Simulation summary

nickel pyrophosphate (Ni2P2O7) (C2/m) was studied in r2SCAN+U, where its energy of formation equals -2.1 eV per atom.
K2Mn4GeSe3 (Amm2) was studied in r2SCAN+rVV10, where its density equals 4.24 g/cm³, its energy above competing phases equals 99 meV/atom and its cohesive energy equals 3.60 eV/atom.
Within rev-vdW-DF2, KAsSeS (Cm) is found to have a density of 3.33 g/cm³ and an energy above competing phases of 16 meV/atom.
NiYbSi2 (Cmcm) was studied in r2SCAN, where its shear modulus equals 65 GPa and its Young's modulus equals 165 GPa.
B3SeS4 (Pm) was studied in HSE06+D3, where its calculated band gap equals 2.2 eV.
TaK2SbO6 (C2/m) was studied in r2SCAN, where its energy of formation equals -2.3 eV per atom.
Within PBE, tetragonal potassium superoxide is found to have a calculated band gap of 0.0 eV.
In the lab, CuWO4 (P-1) shows a density of 7.5 g/cm³ (298 K). Within r2SCAN, triclinic copper tungstate (P-1) is found to have a density of 7.74 g/cm³, an energy above competing phases of 2 meV/atom and a cohesive energy of 5.67 eV/atom.
LuLaS3 (Cmcm) was studied in DD-RSH-CAM with spin-orbit coupling, where its calculated band gap equals 1.8 eV.
Within r2SCAN, copper tungsten selenide (Cu2WSe4) (I-42m) is found to have an electronic permittivity by r2SCAN of 7.30.
NbSc2LiO6 (Pmn21) (ion: Li, by: vacancy, directions: 1) was studied in a learned potential (on structures that it relaxed and DFT didn't), where its migration barrier for Li by vacancies along the easiest path, by a learned potential equals 0.92 eV.
NiMn12Cl26 (P-3) was studied in r2SCAN+U+rVV10, where its energy of formation equals -1.6 eV per atom.
PdY6I10 (P-1) was studied in r2SCAN+rVV10, where its density equals 5.07 g/cm³, its energy above competing phases equals -1 meV/atom and its cohesive energy equals 4.07 eV/atom.
Within r2SCAN, RuCo3 (P63/mmc) is found to have a density of 9.92 g/cm³, an energy above competing phases of 173 meV/atom, a cohesive energy of 4.95 eV/atom and a states at Fermi level of 1.08 per eV per atom.
NiAs2O6 (P-31m) was studied in r2SCAN+rVV10, where its energy of formation equals -1.4 eV per atom.
PuBa2NaO6 (Fm-3m) was studied in r2SCAN, where its volume equals 15 Å³ per atom.